Computed values

| Compound | Space group | Functional | Energy of formation [eV/atom] |
|---|---|---|---|
| PbThO4 (lead thorium oxide) | P21 | HSE06+D3 | -2.40 |